We ran LAK with a full core hole on r2SCAN geometries on an O atom (neighbours Ga at 1.91 Å (which has 5 O), Ga at 1.93 Å (5 O), Ga at 1.94 Å (5 O)) in amorphous In-Ga oxide (In:Ga = 1:5) (defect-free, quenched sample 8, 1 eV broadening, energy scale calibrated to ZnO's measured peak) (remark: such values missed their lab check; a learned potential made the glass) and found that its O K-edge XAS peak position (5th of 5 peaks) is 547.4 eV.
We ran r2SCAN with half a core hole on an O atom (neighbours In at 2.19 Å (which has 6 O), In at 2.23 Å (6 O), In at 2.29 Å (6 O), In at 2.36 Å (6 O)) in amorphous indium-gallium oxide (3:1 In:Ga) (defect-free, quenched sample 6, 1 eV broadening, energy scale calibrated to ZnO's measured peak) (remark: such values missed their lab check; a learned potential made the glass) and found that its O K-edge XAS peak position (5th of 5 peaks) is 544.7 eV.
We ran LAK with a full core hole on r2SCAN geometries on an O atom (neighbours Zn at 1.97 Å (which has 4 O), Zn at 1.98 Å (5 O), Zn at 2.07 Å (4 O), In at 2.16 Å (5 O); 2.86 Å from the defect) at an O vacancy (charge +2; the missing O was bonded to 2 In and 2 Zn; nearest metals In at 1.8 Å, Zn at 2.2 Å, Zn at 2.5 Å, In at 2.9 Å and Zn at 3.2 Å) in amorphous indium-zinc oxide (1:5 In:Zn) (1 eV broadening, energy scale calibrated to ZnO's measured peak) (remark: such values missed their lab check; a learned potential made the glass) and found that its O K-edge XAS peak position (5th of 5 peaks) is 544.9 eV.
When an O atom (neighbours Zn at 2.02 Å (which has 4 O), Zn at 2.02 Å (4 O), In at 2.08 Å (5 O), In at 2.10 Å (5 O); 2.67 Å from the defect) at an O vacancy (charge +2; the missing O was bonded to 4 In; nearest metals In at 2.0 Å, In at 2.3 Å, In at 2.4 Å, In at 2.4 Å and Ga at 3.3 Å) in non-crystalline In–Ga–Zn oxide with [In]:[Ga]:[Zn] = 3:1:2 (1 eV broadening, energy scale calibrated to ZnO's measured peak) is calculated with LAK with a full core hole on r2SCAN geometries (remark: such values missed their lab check; a learned potential made the glass; includes a lasting rearrangement of the glass), the O K-edge XAS peak position (5th of 5 peaks) is 542.2 eV.
When an O atom (neighbours Ga at 1.90 Å (which has 5 O), In at 2.01 Å (4 O), In at 2.03 Å (5 O); 2.67 Å from the defect) at an O vacancy (charge 0; the missing O was bonded to 4 In; nearest metals In at 1.9 Å, In at 2.3 Å, In at 2.6 Å, In at 2.6 Å and In at 2.8 Å) in non-crystalline In–Ga–Zn oxide with [In]:[Ga]:[Zn] = 3:1:1 (1 eV broadening, energy scale calibrated to ZnO's measured peak) is calculated with r2SCAN with a full core hole (remark: such values missed their lab check; a learned potential made the glass; it may ionize in a larger cell), the O K-edge XAS peak position (5th of 5 peaks) is 546.7 eV.
When an O atom (neighbours In at 2.00 Å (which has 5 O), In at 2.04 Å (6 O), In at 2.19 Å (6 O)) in amorphous In-Ga oxide (In:Ga = 2:1) (defect-free, quenched sample 8, 1 eV broadening, energy scale calibrated to ZnO's measured peak) is calculated with r2SCAN with half a core hole (remark: such values missed their lab check; a learned potential made the glass), the O K-edge XAS peak position (5th of 5 peaks) is 544.5 eV.
When an O atom (neighbours Ga at 1.82 Å (which has 4 O), In at 2.12 Å (6 O), In at 2.15 Å (6 O)) in amorphous indium-gallium oxide (1:2 In:Ga) (defect-free, quenched sample 6, 1 eV broadening, energy scale calibrated to ZnO's measured peak) is calculated with r2SCAN with half a core hole (remark: such values missed their lab check; a learned potential made the glass), the O K-edge XAS peak position (5th of 5 peaks) is 547.0 eV.
We ran LAK with a full core hole on r2SCAN geometries on an O atom (neighbours Zn at 1.95 Å (which has 4 O), In at 2.09 Å (6 O), In at 2.11 Å (6 O)) in amorphous indium-zinc oxide (2:1 In:Zn) (defect-free, quenched sample 2, 1 eV broadening, energy scale calibrated to ZnO's measured peak) (remark: such values missed their lab check; a learned potential made the glass) and found that its O K-edge XAS peak position (5th of 5 peaks) is 545.4 eV.